[LAK on r2SCAN geometries] amorphous In-Zn oxide (In:Zn = 5:1), O atom (bonded to 2 In and 2 Zn; 3.03 Å from the defect) at an O vacancy (charge +2; the missing O was bonded to 4 In; nearest metals In at 2.3 Å, In at 2.5 Å, In at 2.6 Å, In at 2.7 Å and Zn at 3.2 Å) (remark: such values missed their lab check; a learned potential made the glass; the sign means little, as η is near 1): quadrupole coupling C_Q of ¹⁷O = 2.05 MHz
[r2SCAN on r2SCAN+rVV10 geometries] α-cristobalite SiO₂ (101) with silanol number αOH = 4.9 nm⁻² (single silanols), C atom (in a molecule with no bond to the surface; bonded to 3 H and Si; one of 3 alike) of intact adsorbed SiMe3(NMe2), adsorbed at a surface density of 0.61 × 10¹⁴ per cm²: Bader charge of C (ground state) = -0.78 e, Bader charge of C (with the core hole, counting its charge) = -1.42 e, adsorbate's gain of Bader electrons with the core hole (which overstates the charge transfer) = 0.04, range of the initial-state C 1s shifts over the like atoms (highest less lowest) = 0.16 eV
[one-shot HSE06 on r2SCAN+rVV10 orbitals and geometries] a free-standing (011) film of 8 cation layers cut from polar orthorhombic (Pca21) HfO2, polar axis c, with 1 NH3 taken up on each face per 37 Å² cell (remark: not checked against measurements): energy of the crystal that it was cut from relative to the bulk monoclinic (P21/c) phase = 71.9 meV per cation
[transition-state theory on optB88-vdW//r2SCAN+rVV10] clean TiN(100), reaction RuO4 → RuO3* + O* at a full inhibitor layer of pyrrole (bound by pyrrole → C4H4N* + ½ H2; 3.9 per nm²), less one molecule per cell,, A = 1.78 nm², P = 10 Pa (remark: not checked against measurements; an unconfirmed saddle; other bonds change too; the inhibitors move aside, over an unknown barrier; with estimated vibrations): log10 of the reverse rate constant in s⁻¹ (250 °C) = -7.9
[PBE0-D3(BJ)//ωB97X-D3(BJ)] reaction BH(CO)(g) + e⁻ → B(CO)⁻(g) + H(g) (remark: not checked against measurements): thermochemical threshold energy at 0 K = 2.69 eV
[ωB97M-V//ωB97X-D3(BJ)] gas-phase ion-pair formation e⁻ + RhCp(C2H4)(CO) → RhCp(CO)⁻ + C2H4⁺ + e⁻ (remark: not checked against measurements): thermochemical threshold energy at 0 K = 10.68 eV
[scalar-relativistic r2SCAN] free pair of neutral tellurium atoms, lowest state found, impact parameter b = 0, vs. Ecm (remark: not checked against measurements): distance of closest approach (at 1 eV) = 2.052 Å, distance of closest approach (at 3 eV) = 1.976 Å, distance of closest approach (at 10 eV) = 1.812 Å, distance of closest approach (at 30 eV) = 1.583 Å, distance of closest approach (at 100 eV) = 1.278 Å, distance of closest approach (at 300 eV) = 1.012 Å
[BEEF-vdW on rev-vdW-DF2 geometries] Ru(0001) (clean surface), ordered monolayer of the phosphonic acid C11H26NO3P (R-PO(OH)2 → RPO3H* + ½ H2, R = 11-aminoundecyl) (remark: not checked against measurements; a small difference, which magnifies errors): reaction energy per added molecule (on going from 3.17 to 3.97 per nm², negative if favourable) = -2.1 eV, reaction energy per added molecule (on going from 3.97 to 4.54 per nm², negative if favourable) = -1.4 eV
[PBE0-D3(BJ) on r2SCAN+rVV10 geometries] Si₂N₂O (amorphous), reaction Si-O + HF → Si-F + H-O of one molecule with one Si-O bond, site selected for a low-energy activated complex, Si–O distance 1.62 Å, first shell of 2 O and 2 N for the attacked Si and 2 Si for the leaving O, Si–O–Si = 94° (remark: the same calculation in r2SCAN+rVV10 missed its lab check on reaction energies; a learned potential made the glass; other bonds change too; the molecule splits at another bond first; the attacked bond doesn't fully break): reaction energy (from the free gas and the empty glass, negative if favourable) = -0.81 eV
[r2SCAN+rVV10] SOCl₂ adsorbate on dimerized Si₀.₅Ge₀.₅(100), 2×1 reconstruction, every dimer atom carrying exactly one H, adsorbed as the whole molecule, 0.82 per square nanometre (remark: not checked against measurements; one random arrangement of the alloy; at best metastable, as a reacted form is lower in r2SCAN+rVV10): adsorption energy (negative if bound) = -0.36 eV
[HSE06+rVV10 on r2SCAN+rVV10 geometries] one Hf atom adsorbed on free-standing monolayer graphene with a pentagon-heptagon grain boundary of tilt angle 21.8° (remark: the same calculation in r2SCAN+rVV10 missed its lab check): binding energy (at its deepest site, against the free atom, positive if bound) = 2.82 eV, energy relative to the free atom (at the transition state for passing through) = 2.13 eV, energy relative to an adatom on the pristine sheet (at its deepest site) = -1.20 eV, energy relative to an adatom on the pristine sheet (at the transition state for passing through) = 3.76 eV
[RPBE] V_Al migration along the CsCl-type RuAl Σ3(112)[11̄0] STGB (remark: not checked against measurements; not relaxed in its magnetic state): migration barrier (along [11-1]) = 3.10 eV, migration barrier in the easiest direction minus the bulk's = 0.32 eV, migration barrier in the easiest direction minus the bulk's, plus the segregation energy = -0.79 eV
[rev-vdW-DF2] NH₃/HfSi(210) (Si termination, lattice parameters b < c < a): zero-point energy change on adsorption = 0.1 eV, net Bader charge on the adsorbate = 0.04 e, work function change on adsorption (one adsorbate per 1.07 nm²) = -0.80 eV, highest harmonic wavenumber of the adsorbate = 3452 cm-1
[PW6B95-D3(BJ)//ωB97X-D3(BJ)] the gas-phase oxidative addition IrCp(CO) + SiH4 → IrH(SiH3)Cp(CO) (remark: the same calculation in ωB97M-V missed its lab check on activation energies; part of the path wasn't followed, so the barrier may be higher; strong spin-orbit coupling is left out): transition-state enthalpy at 298 K (relative to the separated reactants, triplet path) = -0.7 kJ/mol
[DD-PBE0] O-site vacancy in amorphous quaternary In–Ga–Zn–O, In:Ga:Zn = 1:3:6 (remark: a learned potential made the glass; not checked against measurements; some of its traps are shallow in r2SCAN, and may ionise in a larger cell): standard deviation over sites of the transition level (+2/0) = 0.34 eV, standard deviation over sites of the transition level (+2/0, after any downhill hop at each charge) = 0.32 eV, standard deviation over sites of the transition level (+2/0, with both charges kept at one site) = 0.31 eV
[r2SCAN + T-matrix and Boltzmann transport] zinc-blende InP [F-43m], Er on In's site, neutral (remark: this method missed its lab check): threshold defect concentration (lowering the lattice thermal conductivity at 300 K by 10%) = 2e+18 cm⁻³, threshold defect concentration (lowering the lattice thermal conductivity at 300 K by 50%) = 4.6e+19 cm⁻³
[PBE0-D3(BJ)] the gas-phase reaction Pt(EtCp)Me3 → Pt(EtCp)Me2 + Me: Pt-C distance to the leaving ligand in the reactant = 2.052 Å, total Wiberg-Mayer bond order to the leaving ligand = 0.71, relaxed force constant of the bond that breaks = 252 N/m, Bader charge on the leaving ligand in the reactant = -0.12 e, electronic dissociation energy to unrelaxed fragments = 292 kJ/mol
[rev-vdW-DF2] the reaction Ir(CH2CHCHCH2)Cp(g) + N2H4(g) → Ir(s) + 9/2 C2H2(g) + 3 H2(g) + N2(g) (remark: this method missed its lab check, putting depositions too far uphill): electronic reaction energy = 8.65 eV, reaction free energy with each gas at 1 bar (200 °C) = 2.93 eV, reaction free energy with each gas at 1 bar (300 °C) = 1.96 eV, reaction free energy with each gas at 1 bar (400 °C) = 0.97 eV
[r2SCAN-D4//ωB97X-D3(BJ)] entrance-channel complex of Si(OCH₃)₃(CH₂CH₂CH₃)(g) + Si(OH)(OSiH₃)₃(g) → Si(OCH₃)₂(CH₂CH₂CH₃)(OSi(OSiH₃)₃)(g) + CH₃OH(g), singlet; second reactant: a molecular model of a lone silanol; surface modeled: silica (remark: not checked against measurements): enthalpy at 298 K relative to the separated reactants = -53.0 kJ/mol
[rev-vdW-DF2 on r2SCAN+rVV10 geometries] one Pd atom on suspended single-layer 1H-WSe₂ with a vacancy cluster of one W plus three nearest-neighbour Se atoms, cut from the top face (remark: the same calculation in r2SCAN+rVV10 missed its lab check): binding energy (at its deepest site, against the free atom, positive if bound) = 4.65 eV, energy relative to the free atom (at the transition state for passing through) = -4.01 eV, energy relative to an adatom on the pristine sheet (at its deepest site) = -2.69 eV, energy relative to an adatom on the pristine sheet (at the transition state for passing through) = -2.05 eV
[DFT-PBEsol] monoclinic Mo₃Al₈ [C2/m, #12], vacancy-mediated Mo self-diffusion jump, jump between crystallographically equivalent 4i Mo sites 3.63 Å apart, Δr = (0, -1, 0) in direct coordinates, unit cell with beta = 101 deg (remark: not checked against measurements): energy barrier = 6.09 eV
[r2SCAN with semicore states] amorphous InGaZnO4 of low density (5.24 g/cm³), O atom (bonded to 2 Ga and 1 Zn at 1.84 to 1.95 Å), defect-free, quenched sample 3 (remark: such values missed their lab check; a learned potential made the glass): quadrupole coupling C_Q of ¹⁷O = 5.53 MHz
[r2SCAN on r2SCAN+rVV10 geometries] bare (0001) surface of α-Al₂O₃, C atom (bonded to 2 F and 2 C; one of 4 alike) of intact adsorbed octafluorocyclobutane, adsorbed at a surface density of 0.73 × 10¹⁴ per cm² (remark: less sure, as electrons probably drifted into a level that the hole pulls down): Bader charge of C (with the core hole, counting its charge) = 0.42 e, adsorbate's gain of Bader electrons with the core hole (which overstates the charge transfer) = 0.09
[DFT-r2SCAN] 4H-SiC [P63mc], Co on Si's site, on the hexagonal site of Si, net spin 1 μB at charge 0 and 2 μB at charge -1, in a metastable form at charge -1 (remark: this method missed its lab check): transition level above valence band (0/-1) = 1.26 eV, transition level below conduction band (0/-1) = 1.35 eV
[r2SCAN ΔSCF on r2SCAN+rVV10 geometries] (111)-oriented bixbyite In₂O₃ with a bare surface, surface In atom (bonded to 5 O, and to Cl of the adsorbate; 1.0 Å below the adsorbate-free surface's top heavy atom; one of 2 alike) beside reacted SiMe3Cl (split into C3H9Si (on O) and Cl (on In)), adsorbed at a surface density of 0.56 × 10¹⁴ per cm² (remark: its lab check passed, but had no case like this; other products may be lower): core-level In 3d5/2 binding-energy shift (relative to the substrate's own line) = 0.21 eV, initial-state part of the In 3d5/2 shift (relative to the substrate's own line) = 0.13 eV, final-state (screening) part of the In 3d5/2 shift (relative to the substrate's own line) = 0.08 eV
[B2GP-PLYP-D3(BJ)//ωB97X-D3(BJ)] gas-phase dissociative electron attachment e⁻ + NbEtCl4 → NbCl4⁻ + C2H5 (remark: not checked against measurements): thermochemical threshold energy at 0 K = -0.83 eV
[CCSD(T)//ωB97X-D3(BJ)] gas-phase dissociative ionization e⁻ + SiH3(OiPr) → SiH3⁺ + OiPr + 2 e⁻ (remark: not checked against measurements): thermochemical threshold energy at 0 K = 12.90 eV
[DFT-r2SCAN] beta-Ga₂O₃ [C2/m, #12], C_O-C_O, charge -1, at a 3-fold site of O, Ci but nearly C2h symmetry, local vibrational mode: the only one, mainly a stretch of C-C (remark: its lab check passed, but had no case like this): isotope shift of the harmonic wavenumber (¹³C in place of ¹²C at both of the defect's C) = -43.9 cm-1
[r2SCAN on r2SCAN+rVV10 geometries] a free-standing (100) film of 6 cation layers cut from α-PbO2-type (Pbcn) TiO2, indexed on a 4.5 × 5.5 × 4.9 Å cell, bare (remark: not checked against measurements; these methods wrongly put other TiO2 phases below rutile): energy relative to the bulk rutile (P42/mnm) phase = 393.4 meV per cation, energy of the crystal that it was cut from relative to the bulk rutile (P42/mnm) phase = -19.5 meV per cation
[r2SCAN ΔSCF on HSE06 geometries] SiO2 on Si(001) (model 3), O atom (bonded to 1 H at 0.96 Å and 1 Si at 1.61 Å with an angle of 121°; 5.3 Å into the amorphous SiO2 from the interface) in a stack (remark: atoms' shifts narrowly missed their lab check; one small model of the interface): core-level O 1s binding-energy shift (relative to the mean line inside the amorphous SiO2) = -0.19 eV
[r2SCAN+rVV10] BuSH adsorbed on hydroxylated monoclinic ZrO2(-111), with 4.5 bridging OH per nm², adsorbed as the whole molecule, 0.75 per square nanometre (remark: at best metastable, as a reacted form is lower in r2SCAN+rVV10; a bond of the surface opens): deformation energy of the surface = 0.41 eV, deformation energy of the adsorbate = 0.12 eV, interaction energy of the deformed adsorbate and surface = -1.64 eV, nonlocal dispersion term of the adsorption energy = -0.43 eV
[LAK on r2SCAN geometries] amorphous 2:3:1 indium-gallium-zinc oxide, O atom (bonded to 1 In and 2 Ga; 3.03 Å from the defect) at interstitial H (charge +1; as a hydroxyl; nearest metals Ga at 2.4 Å, In at 2.4 Å, Zn at 2.5 Å, Ga at 2.6 Å and Ga at 2.9 Å) (remark: such values missed their lab check; a learned potential made the glass): quadrupole coupling C_Q of ¹⁷O = 5.55 MHz